First-principles data

When CuPd$_2$Rh (P4/mmm, tetragonal) is calculated with r²SCAN+SOC, the MAE density is 0.27 MJ/m³, the magneto-crystalline anisotropy energy E$_{MCA}$ is 0.093 meV per magnetic atom, the magnetocrystalline anisotropy field μ₀H_A is 1.7 T and the magnetic hardness parameter is 1.44.
We ran r²SCAN+SOC on AlAuS$_2$ (P6$_3$/mmc, hexagonal) and found that its Seebeck tensor component S$_{aa}$ at 900 K without doping is -626 μV K⁻¹ and its undoped thermopower at 900 K with ∇T along c is -489 μV K⁻¹.
We ran r2SCAN on amorphous Ca0.9Sc0.1O1.05 on Ge (remark: a learned potential made the glass; this method failed its lab check) and found that its insulator density is 3.019 g cm⁻³ and its ε$_∞$ of the gate dielectric is 3.414.
We ran HSE06+SOC on Ag$_3$S$_2$Se$_2$V (Cmm2, orthorhombic) (remark: The electrons are so heavy that they may hop rather than move in bands, which the calculation assumes) and found that its σ$_a$/τ (undoped, 900 K) is 0.0011 ×10¹⁸ per Ω m s, its intrinsic b-axis conductivity per unit relaxation time (σ$_b$/τ) at T = 900 K is 0.0012 ×10¹⁸ per Ω m s and its σ$_c$/τ (undoped, 900 K) is 0.0010 ×10¹⁸ per Ω m s.